Within HSE06-D3//r2SCAN+rVV10, CH3 adsorbate on non-crystalline Al2O3 with an areal density of 7.2 OH groups per nm² (molecularly adsorbed at 0.90 per nm²) (remark: not checked against measurements; one small patch, and a learned potential made the glass; the surface is metastable, as it has a lower form) is found to have an adsorption energy (negative if bound) of -0.34 eV.